With LAK on r2SCAN geometries, we obtain for a Ga atom (bonded to 4 O; 3.47 Å from the defect) at interstitial H (charge -1; as H on metal; nearest metals Ga at 1.7 Å, In at 2.1 Å, In at 2.4 Å, Zn at 2.8 Å and In at 3.0 Å) in a-In–Ga–Zn–O with cation ratio In:Ga:Zn = 1:2:1 (remark: such values missed their lab check; a learned potential made the glass; usually not the lowest form at this charge; includes a lasting rearrangement of the glass) a ⁷¹Ga quadrupolar coupling constant C_Q of 18.5 MHz.
With HSE06 on r2SCAN geometries, we obtain for a Ga atom (bonded to 4 O at 1.81 to 1.90 Å) (the lower in coupling of 2 such) in a-In–Ga–Zn–O with cation ratio In:Ga:Zn = 1:3:2 (pristine, quenched model 7) (remark: such values missed their lab check; a learned potential made the glass) a ⁷¹Ga quadrupolar coupling constant C_Q of 10.9 MHz.
Calculations on a Ga atom (with a share of the trapped electrons; neighbours O at 1.87, 1.88 and 1.95 Å; nearest metal Zn at 2.72 Å; 1.56 Å from the defect) at an O vacancy (charge 0; the missing O was bonded to 1 Ga and 2 Zn; nearest metals Ga at 1.6 Å, Zn at 1.7 Å, Zn at 1.8 Å, In at 3.0 Å and Ga at 3.4 Å) in a-In–Ga–Zn–O with cation ratio In:Ga:Zn = 5:1:3 with LAK on r2SCAN geometries (remark: such values missed their lab check; a learned potential made the glass) yield a ⁷¹Ga quadrupolar coupling constant C_Q of 14.0 MHz and a quadrupolar asymmetry parameter ηQ of 0.21.
With HSE06 on r2SCAN geometries, we obtain for a Ga atom (bonded to 4 O; 3.60 Å from the defect) at an O vacancy (charge +2; the missing O was bonded to 1 Ga and 2 Zn; nearest metals Zn at 2.3 Å, Zn at 3.0 Å, Ga at 3.4 Å, Zn at 3.5 Å and Ga at 3.6 Å) in am-InGaZnO4 (remark: such values missed their lab check; a learned potential made the glass; includes a lasting rearrangement of the glass) a ⁷¹Ga quadrupolar coupling constant C_Q of 13.8 MHz.
With HSE06 on r2SCAN geometries, we obtain for a Ga atom (bonded to 4 O; 3.44 Å from the defect) at interstitial H (charge -1; as a hydroxyl; nearest metals In at 2.6 Å, In at 2.7 Å, Ga at 2.8 Å, In at 2.8 Å and In at 3.0 Å) in amorphous indium-gallium oxide (1:1 In:Ga) (remark: such values missed their lab check; a learned potential made the glass; the structure isn't a minimum in HSE06; metals trap two of the electrons, and in HSE06 such forms are almost never as stable as charge +1; includes a lasting rearrangement of the glass) a ⁷¹Ga quadrupolar coupling constant C_Q of 20.8 MHz.
With HSE06 on r2SCAN geometries, we obtain for a Ga atom (bonded to 4 O; to 5 O without the defect; 3.86 Å from the defect) at an O vacancy (charge 0; the missing O was bonded to 3 Ga; nearest metals Ga at 1.2 Å, Ga at 1.9 Å, Ga at 2.5 Å, Ga at 3.3 Å and Ga at 3.4 Å) in am-Ga2O3 (remark: such values missed their lab check; a learned potential made the glass; includes a lasting rearrangement of the glass) a ⁷¹Ga quadrupolar coupling constant C_Q of -27.7 MHz.
Calculations on a Ga atom (bonded to 4 O at 1.82 to 1.89 Å) in a-In–Ga–Zn–O with cation ratio In:Ga:Zn = 2:2:1 (pristine, quenched model 3) with HSE06 on r2SCAN geometries (remark: such values missed their lab check; a learned potential made the glass) yield a ⁷¹Ga quadrupolar coupling constant C_Q of 12.3 MHz.
With r²SCAN, we obtain for a Ga atom (neighbours O at 1.88, 1.92, 1.94 and 2.11 Å; H at 1.67 Å; nearest metal In at 3.00 Å; 1.67 Å from the defect) at an O vacancy holding one H (charge -1; as H on metal; the missing O was bonded to 3 In and 1 Ga; nearest metals In at 2.0 Å, Ga at 2.1 Å, In at 2.5 Å, In at 3.3 Å and In at 3.6 Å) in amorphous indium-gallium oxide (3:1 In:Ga) (remark: such values missed their lab check; a learned potential made the glass; it may ionize in a larger cell; metals trap two of the electrons, and in HSE06 such forms are almost never as stable as charge +1; includes a lasting rearrangement of the glass) a ⁷¹Ga quadrupolar coupling constant C_Q of -15.9 MHz and a quadrupolar asymmetry parameter ηQ of 0.75.